Computed values

Q: What does rev-vdW-DF2 give for the reaction Ti(N(CH3)2)3(NH2)(Cp)* → Ti(N(CH3)2)2(NH2)(Cp)* + N(CH3)2* on N/Ti-terminated TiN(100) (remark: this method puts whole depositions too far uphill)?
A: The ΔE_rxn (species adsorbed separately) is -1.23 eV.

Task: estimate the optB88-vdW//r2SCAN+rVV10 result for the reaction [C2H3O2]* + Zr(NMe2)4 → NMe2* + [C2H3O2]Zr(NMe2)3 (Zr(NMe2)4 = tetrakis(dimethylamido)zirconium) at a full inhibitor layer of acetic acid (bound by AcOH + OH* → C2H3O2* + H2O; 3.4 per nm²), less one molecule per cell, on a-SiO₂ with an OH site density of 4.1 sites/nm² (1.45 nm² cell) (remark: not checked against measurements; one patch of a glass that a learned potential made; the slab has a lower form).
Answer: energy of the adsorbed products relative to the separated reactants -1.24 eV and reaction energy between isolated reactants and isolated products -0.69 eV

Task: estimate the rev-vdW-DF2 result for the ligand dissociation step Al(N(CH₃)₂)Cl_ads → AlCl_ads + N(CH₃)₂_ads on the Al-terminated Al₃Ti(110) slab (remark: this method puts whole depositions too far uphill).
Answer: ΔE_rxn (species adsorbed separately) 0.44 eV

Task: estimate the optB88-vdW//r2SCAN+rVV10 result for the reaction O-[C3H9Si]* + Ru(EtCp)2 → O-Ru(EtCp)* + [C3H9Si]EtCp (Ru(EtCp)2 = bis(ethylcyclopentadienyl)ruthenium) at a full inhibitor layer of (dimethylamino)trimethylsilane (bound by SiMe3(NMe2) + H* → SiC3H9* + C2H7N; 3.4 per nm²) on a-TiO₂ with an OH site density of 4.1 sites/nm² (1.46 nm² cell) (remark: not checked against measurements; one patch of a glass that a learned potential made).
Answer: energy of the adsorbed products relative to the separated reactants 2.13 eV and reaction energy between isolated reactants and isolated products 3.32 eV

Task: estimate the rev-vdW-DF2 result for Al(CH₃)₃_ads + MoO₂F₂_ads → Al(CH₃)₃F_ads + MoO₂F_ads over Mo(110) (remark: this method puts whole depositions too far uphill).
Answer: ΔE_rxn (species adsorbed separately) -0.10 eV

Task: estimate the r2SCAN+rVV10 result for the reaction PH3 → PH2* + H* (opening one of the surface's Si-Si bonds) on Si(100)-2×1:H, with a single H on every dimer atom (1.18 nm² cell) (remark: not checked against measurements).
Answer: energy of the adsorbed products relative to the separated reactants -0.32 eV

Task: estimate the optB88-vdW//r2SCAN+rVV10 result for the reaction Ru(dmbd)(CO)3 → Ru(dmbd)(CO)2* + CO (Ru(dmbd)(CO)3 = tricarbonyl(2,3-dimethylbutadiene)ruthenium) on a-MoO₃ with 4.1 OH/nm² (Mo native oxide model) (1.46 nm² cell) (remark: not checked against measurements; one patch of a glass that a learned potential made).
Answer: energy of the adsorbed products relative to the separated reactants -0.40 eV, reaction energy between isolated reactants and isolated products -0.16 eV and product desorption energy 0.25 eV

Task: estimate the optB88-vdW//rev-vdW-DF2 result for dissociation of adsorbed CH₃NH₂ into CH₃NH* and H* on Si-terminated t-WSi₂(112) (tetragonal) (remark: not checked against measurements).
Answer: ΔE_rxn (species adsorbed separately) -0.62 eV

Task: estimate the optB88-vdW//rev-vdW-DF2 result for the reaction TaNF4* → TaF4* + N* on N-terminated ε-TaN(10-11) (remark: this method puts whole depositions too far uphill).
Answer: ΔE_rxn (species adsorbed separately) 0.40 eV

Task: estimate the rev-vdW-DF2//r2SCAN+rVV10 result for the reaction [C4H6O]H* + RuO4 → [C4H6O]ORuO2(OH)* at a full inhibitor layer of butanal (bound by butanal → C4H7O* + ½ H2; 3.8 per nm²) on bare Ru(0001) surface (1.57 nm² cell) (remark: not checked against measurements).
Answer: energy of the adsorbed products relative to the separated reactants -1.94 eV

Q: What does rev-vdW-DF2 give for the reaction SiBr2* → SiBr* + Br* on Si-terminated hexagonal MoSi2(10-11) (remark: not checked against measurements; the surface itself rearranges)?
A: The ΔE_rxn (species adsorbed separately) is -0.57 eV.

Task: estimate the optB88-vdW//rev-vdW-DF2 result for conversion of the ring species cyclo[CH(O)CH₂CH₂CHCHCH₂CH₂CH]* to cyclo[C(O)CH₂CH₂CHCHCH₂CH₂CH]* with release of H* onto Cu(111) (remark: not checked against measurements).
Answer: ΔE_rxn (species adsorbed separately) -0.25 eV

Task: estimate the r2SCAN+rVV10//rev-vdW-DF2 result for the reaction SiClOC(CH3)(CHC(CH3)(O))* → acac* + SiCl* on Si-terminated PtSi(011) (axes b < a < c) (acac: acetylacetonate) (remark: not checked against measurements).
Answer: ΔE_rxn (species adsorbed separately) 0.84 eV

Task: estimate the RPBE//r2SCAN+rVV10 result for the etch step HCl(g) → Cl (on 1 Sn) + H (on 1 O) (HCl splitting its H-Cl bond, starting over Sn and O) on clean rutile SnO₂(110) surface (1.29 nm² cell) (remark: not checked against measurements; sensitive to the slab's thickness).
Answer: energy of the product state with respect to the non-interacting reactants -1.53 eV

Task: estimate the r2SCAN+rVV10//rev-vdW-DF2 result for the decomposition of adsorbed SiHOC(CF₃)(CHC(CF₃)(O)) to adsorbed hfac and SiH on Rh(111) (hfac: hexafluoroacetylacetonate) (remark: not checked against measurements; the slab's lower magnetic state isn't used).
Answer: ΔE_rxn (species adsorbed separately) 0.23 eV

Task: estimate the r2SCAN+rVV10 result for the reaction Si-F + NH3 → Si-NH2 + HF of one molecule with one Si-F bond in fluorosilicate glass (SiOF) with 7 atomic percent fluorine (model composition Si₃₆F₈O₆₈) (at one 1.58 Å bond picked for a low transition state, with the attacked Si bonded to F at 1.58, O at 1.60, O at 1.61 and O at 1.62 Å, and the leaving F to Si at 1.58 Å, the 1st of 2 such) (remark: this method missed its lab check on reaction energies; the glass is a bond-switching model).
Answer: reaction energy (relative to the gas-phase molecule and pristine glass, by-product in the gas phase, negative if exothermic) 0.70 eV